Calculated properties

LaRuIrB2 (I-4m2); r2SCAN meta-GGA; Fermi-level density of states: 0.21 per eV per atom
tetragonal Ca2MgRh4P3 (No. 115); r2SCAN meta-GGA; Fermi-level density of states: 0.36 per eV per atom
orthorhombic LaAu3Ga3 (No. 59); r2SCAN meta-GGA; Fermi-level density of states: 0.30 per eV per atom
Sc3CSbN (P-3m1); r2SCAN meta-GGA; Fermi-level density of states: 0.24 per eV per atom